## PdCu2AgAu [C2/m]
r2SCAN results
reflectance (λ = 450 nm): 54 %
reflectance (λ = 550 nm): 60 %
reflectance (λ = 633 nm): 64 %
reflectance (λ = 650 nm): 64 %

## BaYbMgAs2 [Cmc21, no. 36]
r2SCAN+rVV10 results
reflectance (λ = 450 nm): 35 %
reflectance (λ = 550 nm): 32 %
reflectance (λ = 633 nm): 28 %
reflectance (λ = 650 nm): 27 %

## Ba2Cu3Si5 [Ibam, no. 72]
r2SCAN results
reflectance (λ = 450 nm): 49 %
reflectance (λ = 550 nm): 51 %
reflectance (λ = 633 nm): 50 %
reflectance (λ = 650 nm): 50 %

## Ti2IrPd2PtAl2 [P-4m2, no. 115]
r2SCAN results
reflectance (λ = 450 nm): 40 %
reflectance (λ = 550 nm): 41 %
reflectance (λ = 633 nm): 40 %
reflectance (λ = 650 nm): 42 %

## ZrCl [R-3m]
r2SCAN+rVV10 results
reflectance (λ = 450 nm): 39 %
reflectance (λ = 550 nm): 34 %
reflectance (λ = 633 nm): 33 %
reflectance (λ = 650 nm): 33 %

## ZrCuAu2Zn2 [P-3m1, no. 164]
r2SCAN results
reflectance (λ = 450 nm): 50 %
reflectance (λ = 550 nm): 52 %
reflectance (λ = 633 nm): 54 %
reflectance (λ = 650 nm): 56 %

## MgZn2Ga [P4/mmm, no. 123]
r2SCAN results
reflectance (λ = 450 nm): 87 %
reflectance (λ = 550 nm): 86 %
reflectance (λ = 633 nm): 82 %
reflectance (λ = 650 nm): 81 %

## Sr2ZrPd3Sb4 [P-4m2, no. 115]
r2SCAN results
reflectance (λ = 450 nm): 38 %
reflectance (λ = 550 nm): 40 %
reflectance (λ = 633 nm): 39 %
reflectance (λ = 650 nm): 41 %

## YSbAs2 [Pm, no. 6]
r2SCAN+rVV10 results
reflectance (λ = 450 nm): 51 %
reflectance (λ = 550 nm): 57 %
reflectance (λ = 633 nm): 56 %
reflectance (λ = 650 nm): 56 %

## Y2In3 [Cmce, no. 64]
r2SCAN results
reflectance (λ = 450 nm): 53 %
reflectance (λ = 550 nm): 50 %
reflectance (λ = 633 nm): 50 %
reflectance (λ = 650 nm): 52 %

## Zr2Ir3In2 [R-3m, no. 166]
r2SCAN results
reflectance (λ = 450 nm): 41 %
reflectance (λ = 550 nm): 48 %
reflectance (λ = 633 nm): 48 %
reflectance (λ = 650 nm): 47 %

## LaSnSb2 [P4/nmm, no. 129]
r2SCAN+rVV10 results
reflectance (λ = 450 nm): 60 %
reflectance (λ = 550 nm): 57 %
reflectance (λ = 633 nm): 60 %
reflectance (λ = 650 nm): 60 %